DFT results

Q: What does HSE06-D3(BJ)//r²SCAN+rVV10 give for the reaction O-SiH3* + N2H4 → O-SiH2(NHNH2)* + H2 (co-reactant's ligand exchange; following O-H* + SiH3(NiPr2) → O-SiH3* + HNiPr2; the grafted Si is bonded to one O of the surface) on hydroxylated α-cristobalite SiO2(101) with 4.9 single silanols per nm² (1.63 nm² surface cell) (remark: r2SCAN+rVV10 missed its lab check on barriers; a higher saddle may lie on the way)?
A: The Ea (relative to the adsorbed state) is 1.46 eV, the relative energy of the transition state (zero = separated reactants) is 0.51 eV and the Eb,rev referenced to the adsorbed products is 1.41 eV.

Q: What does r2SCAN give for a Zn atom (bonded to 5 O; 3.49 Å from the defect) at interstitial H (charge -1; as H on metal; nearest metals Zn at 1.7 Å, In at 1.9 Å, In at 2.6 Å, Zn at 2.7 Å and In at 3.0 Å) in amorphous InGaZnO_x (In/Ga/Zn molar ratio 2/1/1) (remark: not checked against measurements; a learned potential made the glass; usually not the lowest form at this charge; without the cell's charged background, about 0.2 eV higher per unit of positive charge; with the core hole its sign may differ)?
A: The ΔEB(Zn 1s, initial state) with respect to the pristine-film Zn average is 0.07 eV and the initial-state chemical shift of the Zn 1s XPS binding energy from the same atom's defect-free value is -0.08 eV.

Q: What does r2SCAN give for an O atom (bonded to 2 Ga and 2 Zn; 2.99 Å from the defect) at interstitial H (charge -1; as a hydroxyl; nearest metals Ga at 2.5 Å, Ga at 2.6 Å, Ga at 2.9 Å, Ga at 3.0 Å and Zn at 3.2 Å) in amorphous InGaZnO_x (In/Ga/Zn molar ratio 1/2/1) (remark: not checked against measurements; a learned potential made the glass; metals trap two of the electrons, and in HSE06 such forms are almost never as stable as charge +1; without the cell's charged background, about 0.2 eV higher per unit of positive charge; with the core hole its sign may differ)?
A: The ΔEB(O 1s, initial state) with respect to the pristine-film O average is -0.01 eV and the initial-state chemical shift of the O 1s XPS binding energy from the same atom's defect-free value is -0.02 eV.

Task: estimate the PBEsol result for tetragonal (P42/nmc) ZrO2 with Gd on 3.12% of the cation sites, Sc on 3.12% of the cation sites and compensating vacancies on 1.56% of the O sites (stress-free, one quasi-random Zr30GdScO63 cell) (remark: the same calculation in r2SCAN+rVV10 missed its lab check).
Answer: direction-averaged clamped-strain static permittivity 48.0, minimum principal static dielectric constant (clamped, constant strain) 21.2, middle eigenvalue of the static dielectric tensor at fixed strain 57.7 and largest principal static relative permittivity ε^S 65.1

Task: estimate the HSE06 result for H incorporated on the O sublattice (H_O) in hafnium oxide (HfO2) (No. 137) (chemical potentials referenced to the elemental phases) (remark: not checked against measurements).
Answer: ΔHf (EF = E_VBM + Eg/2) 3.25 eV, equilibrium charge state for a mid-gap Fermi level 3 e, defect formation energy of the +3 charge state for EF at the valence band edge -6.22 eV and defect formation energy of the +1 charge state for EF at the valence band edge 0.41 eV

Task: estimate the RPBE//rev-vdW-DF2 result for SiH2OH adsorbed on Mo/Si-terminated tetragonal MoSi2(110) (remark: the same calculation in rev-vdW-DF2 missed its lab check).
Answer: formation energy referenced to gas-phase H2O, SiH4 and H2 -1.13 eV

Task: estimate the LDA result for an antiparallel bilayer of WSi2N4 on MoSi2N4 in AbBcBbA BaAcAaB stacking (atomic planes listed from the bottom, A/B/C for anions, layers strained to share one in-plane unit cell) (remark: not checked against measurements).
Answer: calculated VBM–CBM gap 1.52 eV

Q: What does r²SCAN+rVV10//rev-vdW-DF2 give for the reaction hfac* → CF3C(O)CC(CF3)O* + H* on Rh(211) (hfac: hexafluoroacetylacetonate) (remark: the same calculation in rev-vdW-DF2 missed its lab check; the slab's lower magnetic state isn't used)?
A: The transition-state energy relative to the adsorbed reactant is 1.16 eV.

Q: What does LAK on r²SCAN geometries give for a hydroxyl's O at interstitial H (charge +1) in amorphous InGaZnO_x (In/Ga/Zn molar ratio 5/1/3) (remark: such values missed their lab check; a learned potential made the glass; some sites aren't minima in HSE06; some sites include a lasting rearrangement of the glass)?
A: The average absolute ¹⁷O quadrupole coupling constant C_Q for 16 sites is 5.35 MHz, the 16-site minimum of the magnitude of C_Q = eQV_zz/h for O-17 is 4.11 MHz, the ¹⁷O C_Q magnitude (max of 16 sites) is 7.52 MHz, the 1σ scatter of absolute ¹⁷O C_Q values over 16 sites is 1.11 MHz, the site-averaged magnitude of C_Q for ¹⁷O coordinated to 2 In and 1 Zn (6 sites) is 5.56 MHz and the size of the quadrupole coupling C_Q of ¹⁷O (mean over the 5 sites where it's bonded to 3 In) is 5.17 MHz.

Task: estimate the r²SCAN+rVV10 result for a Xe atom (no bond to the surface) of reacted XeF2 (split into Xe (with no bond to the surface), F (on Si) and F (on Ge)) on (100)-oriented Si0.5Ge0.5 in the 2×1 dimer reconstruction with one chemisorbed H at every dimer atom (surface concentration Γ = 0.82 nm⁻²) (remark: one random arrangement of the alloy; other products may be lower).
Answer: vertical offset Δz from the highest non-H atom of the pre-adsorption surface 3.3 Å

Task: estimate the r²SCAN+rVV10 result for tetragonal (P42/nmc) ZrO2 with Sc on 6.25% of the cation sites and Ta on 6.25% of the cation sites (stress-free, one quasi-random Zr28Sc2Ta2O64 cell) (remark: not checked against measurements).
Answer: smallest pseudocubic lattice constant 5.071 Å, second-longest pseudocubic lattice parameter 5.073 Å and pseudocubic long-axis length 5.199 Å

Q: What does scalar-relativistic LDA give for an isolated system of one neutral boron atom and one neutral cobalt atom (lowest state found, impact parameter b = 0, vs. Ecm) (remark: not checked against measurements)?
A: The distance of closest approach r0 at E = 1 eV is 1.155 Å, the distance of closest approach r0 at E = 3 eV is 1.108 Å, the distance of closest approach r0 at E = 10 eV is 1.001 Å, the distance of closest approach r0 at E = 30 eV is 0.853 Å, the distance of closest approach r0 at E = 100 eV is 0.669 Å and the distance of closest approach r0 at E = 300 eV is 0.495 Å.

Q: What does transition-state theory on optB88-vdW//r²SCAN+rVV10 give for the reaction MoO2Cl2 → MoO2Cl* + Cl* at a full inhibitor layer of hexafluoroacetylacetone (enol) (bound by Hhfac → C5HO2F6* + ½ H2; 2.6 per nm²) on clean Mo(110) surface (surface cell area 1.54 nm², p = 10 Pa) (remark: not checked against measurements; from a constrained structure, not a true saddle; the top may be a constrained point on the way into the layer; with estimated vibrations)?
A: The log k (base 10, k in s⁻¹) for the surface reaction from the adsorbed state at 400 °C is -4.8.

Task: estimate the r²SCAN + dilute-defect thermodynamics with r²SCAN vibrations result for a native Si interstitial (Si_i) in pentatungsten trisilicide (W5Si3) (No. 140) (near-⟨001⟩ Si-Si split interstitial on the Si site) (remark: not checked against measurements).
Answer: log₁₀ of the thermal-equilibrium defect concentration per lattice site at 400 °C at exact stoichiometry -37.7, log10 of the equilibrium defect concentration per lattice site at 400 °C with 0.2 at.% excess Si -33.8 and log10 of the equilibrium defect concentration per lattice site at 400 °C with 0.2 at.% excess W -39.1

Q: What does HSE06 on r²SCAN geometries give for an O atom (neighbours Zn at 1.96 Å (which has 4 O), Ga at 1.97 Å (4 O), Zn at 2.12 Å (3 O), In at 2.32 Å (4 O); 3.11 Å from the defect) at an O vacancy (charge +1; the missing O was bonded to 1 In and 3 Zn; nearest metals In at 1.9 Å, Zn at 2.3 Å, Zn at 2.3 Å, Zn at 2.5 Å and Ga at 3.8 Å) in low-density amorphous InGaZnO4 (5.24 g/cm³) (remark: not checked against measurements; a learned potential made the glass; this form is never the stable one in HSE06)?
A: The A_iso(¹⁷O) is -126 MHz, the principal ¹⁷O hyperfine coupling constant of smallest magnitude is -109 MHz, the ¹⁷O hyperfine principal value (intermediate in magnitude) is -110 MHz and the principal value of A(¹⁷O) with the largest magnitude is -158 MHz.

Task: estimate the rev-vdW-DF2//r²SCAN+rVV10 result for an inhibitor layer of pentanenitrile (bound by BuCN → C5H8N* + ½ H2) on bare Cu(111) (1.48 nm² cell) (remark: r2SCAN+rVV10 missed its lab check on layers' densities and losses; the full layer is unfavourable at 200 °C and 100 Pa; this layer may not form).
Answer: stepwise reaction energy per added molecule for a coverage increase from 5.4 to 6.1 molecules/nm² 0.47 eV and stepwise reaction energy per added molecule for a coverage increase from 6.1 to 6.7 molecules/nm² 1.02 eV

Q: What does DLPNO-CCSD(T)/CBS//B3LYP-D4 plus ωB97M-V/SMD solvation with no outer waters and a literature proton hydration energy give for the H⁺-consuming complexation of aqueous [Hf(OH)4(H2O)2] by HSO3⁻ yielding [Hf(SO3)(OH)2(H2O)3] and H2O (ligand, in any protonation state: sulfite) (remark: not checked against measurements, and ωB97M-V/SMD's mean absolute error on binding constants is 8.1 log units)?
A: The log10 equilibrium constant (25 °C) is 11.4.

Q: What does ωB97M-V/SMD//B3LYP-D4 give for Ge–Si bond cleavage in Ge(SiH3)(OH)2-SiH3 (SiGe cluster model) by HF with acetic acid in aqueous solution (explicit solvation by 3 extra waters, 1 molar etchant in preassociated form, associative channel) (remark: this method missed its lab check; ωB97M-V's barriers for Ge and SiGe are far above those from measured etch rates)?
A: The gas-phase electronic energy component of the Gibbs free energy of activation at 25 °C is 106.5 kJ/mol, the continuum solvation correction ΔΔG_solv to the free-energy barrier at 25 °C is -21.4 kJ/mol, the zero-point vibrational energy (ZPVE) contribution to the Gibbs energy of activation at 25 °C is 1.0 kJ/mol, the thermal enthalpy contribution to ΔG‡ at 25 °C is 0.2 kJ/mol and the contribution of the entropy of activation to ΔG‡ at 25 °C (−TΔS‡) is 53.8 kJ/mol.

Q: What does r²SCAN-D4/SMD//B3LYP-D4 with 12 explicit outer waters give for the reaction [RuO2F(OH)(H2O)](aq) ⇌ [RuO2F(OH)2]⁻(aq) + H⁺(aq) (remark: the same calculation in ωB97M-V/SMD missed its lab check; the method's mean absolute error on like measurements is 2.6 log units; a closed shell was kept, though an open one is lower)?
A: The ionisation constant pKa at 25 °C is 2.3.

Q: What does r²SCAN + transition-state theory with r²SCAN vibrations give for Si vacancy in HfSi (Pnma) (remark: this method missed its lab check on diffusion in compounds)?
A: The log10(D_defect,b / cm² s⁻¹) at 300 °C is -11.0.

Task: estimate the PBE0-D3(BJ)//ωB97X-D3(BJ) result for the gas-phase dissociative electron attachment e⁻ + AlCl2(SMe) → AlCl(SMe)⁻ + Cl (remark: not checked against measurements).
Answer: thermochemical threshold Eth(0 K) 2.89 eV

Q: What does ωB97X-D3(BJ) give for gaseous MoCl(CO)5⁺ (triplet, cation of: pentacarbonylchloromolybdenum)?
A: The lowest CO ligand spin population (Hirshfeld) is 0.06 and the highest Hirshfeld spin density on any one CO ligand is 0.19.

Task: estimate the HSE06 on r²SCAN+rVV10 geometries result for Y on the Hf sublattice at the 180° domain boundary on (010) in polar orthorhombic Hf0.5Zr0.5O2 (Pca2_1, No. 29) (with the tetragonal pattern reversed and the polar layers in register, which is locally Pbca, cations ordered in planes that alternate along c, at +1% biaxial strain across the polar axis, charge -1, defect at (0, 0, 0) of the non-polar parent's cell, one defect per 53 Å² of wall) (remark: not checked against measurements; uncorrected for its images' field, which can attract the wall).
Answer: defect–wall interaction energy, with attraction counted as positive 0.055 eV and defect energy offset between the two domains, magnitude 0.001 eV

Task: estimate the B2GP-PLYP-D3(BJ)//ωB97X-D3(BJ) result for electron ionization of gaseous GeF2(OH)2 with neutral loss of GeF2(OH) to leave OH⁺ and 2 free electrons (remark: not checked against measurements).
Answer: thermochemical threshold Eth(0 K) 17.38 eV

Task: estimate the transition-state theory on r²SCAN+rVV10 result for the reaction [C5H7O2]* + Hf(NMe2)4 → NMe2* + [C5H7O2]Hf(NMe2)3* (Hf(NMe2)4 = tetrakis(dimethylamido)hafnium) at a full inhibitor layer of acetylacetone (enol) (bound by Hacac → C5H7O2* + ½ H2; 3.4 per nm²) on bare TiN(100) (1.78 nm² cell, gas at 10 Pa) (remark: not checked against measurements; from a constrained structure, not a true saddle; its electronic state is in doubt; the final products' energy is unknown; with estimated vibrations).
Answer: log10(net TOF / s⁻¹) at 150 °C, without competing reactions -42.0, log10(net TOF / s⁻¹) at 250 °C, without competing reactions -35.4 and log10(net TOF / s⁻¹) at 350 °C, without competing reactions -30.9

Task: estimate the r²SCAN-D4/SMD//B3LYP-D4 result for the oxidation of Si(OH)3–GeH3 (SiGe model cluster) at the Si–Ge bond by CH3COOOH(aq) (multistep oxidation in 1 M etchant with 3 extra explicit solvent waters) (remark: this method missed its lab check; ωB97M-V's barriers for Ge and SiGe are far above those from measured etch rates).
Answer: Gibbs free energy barrier at 25 °C (largest rise from the reactants or any preceding minimum) 70.3 kJ/mol and log10 of the per-bond transition state theory rate in s⁻¹ at 25 °C in 1 M etchant 0.5

Q: What does LDA on r²SCAN+rVV10 geometries give for an isolated slab with 8 metal-atom layers built from bulk ferroelectric Pca21 Hf0.5Zr0.5O2 in the (011) orientation (polar axis c, Hf and Zr in alternate planes, at +3% biaxial strain, with 1 × (OH⁻ added on the positive face and H⁺ added on the negative face) per 40 Å² cell) (remark: not checked against measurements; rough, as the bare film leaves this phase)?
A: The ΔE_rxn per pair of charges added to the faces (clean-slab reference, H2O consumed, exothermic if negative) is -1.223 eV.

Q: What does transition-state theory on rev-vdW-DF2//r²SCAN+rVV10 give for the reaction AcOH → OAc* + H* (by O-H scission; AcOH = acetic acid) on clean W(110) surface (surface cell area 1.13 nm², p = 10 Pa) (remark: this method missed its lab check on sticking probabilities; the adsorbed molecule has a nearly broken bond; with estimated vibrations)?
A: The Arrhenius activation energy for reaction from the adsorbed state (250 °C) is 0.75 eV and the log k (base 10, k in s⁻¹) for the surface reaction from the adsorbed state at 250 °C is 7.9.

Task: estimate the transition-state theory on r²SCAN+rVV10 result for the reaction H(g) + H* → H2(g) (abstraction by a radical) at a surface N atom on hydrogen-covered AlN(000-1) (fractional H surface coverage 0.75, slab supercell with 1.00 nm² surface area per side) (remark: this method missed its lab check on barriers).
Answer: log10 of the gas-surface reaction rate in s⁻¹ per free site at a reactant gas pressure of 1 Torr and 1100 °C 5.0, log10 of the gas-surface reaction rate in s⁻¹ per free site at a reactant gas pressure of 1 Torr and 1350 °C 5.1 and log10 of the gas-surface reaction rate in s⁻¹ per free site at a reactant gas pressure of 1 Torr and 1600 °C 5.2

Task: estimate the rev-vdW-DF2 on r²SCAN+rVV10 geometries result for the reaction Si-H + NH3 → Si-NH2 + H2 of one molecule with one Si-H bond in non-crystalline SiCN hydrogenated to 39 at.% H (cell formula Si36N22C28H54) (at one 1.49 Å bond picked for a low product, with the attacked Si bonded to 1 H, 2 N and 1 C, and the leaving H to 1 Si) (remark: the same calculation in r2SCAN+rVV10 missed its lab check on reaction energies; the glass is a bond-switching model).
Answer: reaction energy E_rxn (w.r.t. the isolated molecule and bare glass, by-product outgassed, negative if downhill) -0.66 eV

Task: estimate the binary-encounter-Bethe (BEB) theory on Hartree-Fock orbitals with an ωB97M-V threshold result for gaseous Fe(iPr-amd) (name: (N,N'-diisopropylacetamidinato)iron) (remark: not checked against measurements; Hartree-Fock's electronic state may differ from DFT's; a ground state's spin is unsure).
Answer: maximum total electron ionization cross section σ_max 27.2 Å² and electron energy at the ionization cross section maximum 77 eV

Task: estimate the rev-vdW-DF2//r²SCAN+rVV10 result for the etch step (*Ge)(*Si)(*SiCl)SiCl → the surface without it + SiCl2(g) (SiCl2 leaving, with its neighbour's Cl; Ge in place of one of the site's Si neighbours) on Si(100)-(2×1) slab fully Cl-capped at the dimers, one Cl per dimer atom (1.18 nm² surface cell) (remark: r2SCAN+rVV10 missed its lab check on desorption; for the first to leave a perfect terrace).
Answer: reaction energy to the separated products 4.63 eV and energy to desorb the gaseous product 0.54 eV